First-principles data

Zn₃Sr in R3̄m, (112̄0) surface, 4.3 Å film; PBEsol; work function 3.5 eV
CoPt in P4/nmm, (001) surface, 21.7 Å film; LDA; work function 5.7 eV
V2Au3 in P4/nmm; PBEsol (remark: doubtful); formation energy 0.0 eV per atom
NiCoBaP₂ in I4̄m2, (100) surface, 3.8 Å film; MACE-MPA-0 (machine-learned potential); surface energy 0.9 J/m²
LuHCl, neutral vacancy on the Cl sublattice (VCl) in a sheet, 24-atom cell; vdW-DF2; calculated gap between filled and empty levels 0.000 eV
corundum-type Ti₂O₃ in R3̄c, F on the O site (FO), 4.17% F; vdW-DF3-opt2; density of states within about 0.4 eV of the Fermi level 0.600 states/eV per atom
orthorhombic AgCNS, Bi on the Ag site (BiAg), 1 in 8; HSE06; substitution energy 1.6 eV
AlCuFe in P4/nmm; rVV10 (remark: doubtful: it includes the strain energy of another functional's geometry); formation energy -0.2 eV per atom
ordered Mg₀.₅Cd₀.₂₅Hg₀.₂₅Se in I4̄2m, Bi on the Hg site (BiHg), 1 in 4; HSE06; calculated widest gap near the Fermi level 1.557 eV; calculated gap between filled and empty levels 0.000 eV
Bi₂SrO₄ in C2/m, Ba on the Sr site (BaSr), 1 in 4; LDA (remark: doubtful: it includes the strain energy of another functional's geometry); substitution energy 0.2 eV
CuPt₄ in I4/m; r2SCAN; lattice constant a 6.133 Å; lattice constant c 3.889 Å; density 19.16 g/cm³; mean distance to the nearest neighbour 2.701 Å; shortest distance between two atoms 2.698 Å
TaTiGe in I4/mmm; PET-OMat-S (machine-learned potential) (remark: without LO-TO splitting); highest zone-center phonon 250 cm⁻¹
cristobalite-type GeO₂ in P4₁2₁2, (101) surface, 4.1 Å film; optB86b-vdW; electron affinity 4.8 eV
ordered Mg₀.₅Zn₁.₅LaIn₂ in P4̄m2, neutral Zn-on-In antisite (ZnIn) (site 1 of 3), 30-atom cell, from the pure elements; WC (remark: doubtful: it includes the strain energy of another functional's geometry); formation energy 0.3 eV
Pd4Ni2Ge2Si in Amm2, (010) surface, 10.9 Å film; HISS; work function 4.6 eV
PtFeTi₂ in P4/mmm; rev-vdW-DF2 (remark: doubtful: it includes the strain energy of another functional's geometry); formation energy -0.7 eV per atom
Rh₃Cr in P6₃/mmc, (0001) surface, 6.3 Å film; PBEsol+DMFT; largest lasting moment of a d shell in the paramagnet 3.743 μB; largest instantaneous moment of a d shell 3.959 μB
Ta3Ni in Pm-3n, neutral N interstitial, 32-atom cell, Ni-rich; SevenNet-l3i5 (machine-learned potential); formation energy -0.2 eV
NiCo₂Fe in P4mm; PET-OMat-S (machine-learned potential); bulk modulus 165 GPa
Pb₆SSe₂Te₃ in P1, neutral vacancy on the Pb sublattice (VPb) (next to 2 Se and 4 Te), 24-atom cell, from the pure elements; HSE06 (remark: doubtful: it includes the strain energy of another functional's geometry); formation energy 2.0 eV
Pt₃VTe₈ in P3̄m1, Bi on the Pt site (Bi_Pt) (site 2 of 2), 1 in 9; HSE06+D3(BJ); net spin moment of the cell 5.604 μB; largest spin moment on one atom 2.095 μB
D022 NbAl3 in I4/mmm, Sb substituting for Al (site 1 of 2), 1 in 27; PET-OMAD-S (machine-learned potential); substitution energy 1.5 eV
fluorite-type Al₂Au, Pt on the Al site (PtAl), 1 in 16; SCAN (remark: doubtful: it includes the strain energy of another functional's geometry); substitution energy 1.0 eV
In₃ScY₂Se₆ in C2/m; LDA; hole mass (harmonic mean over directions) 0.204 m_e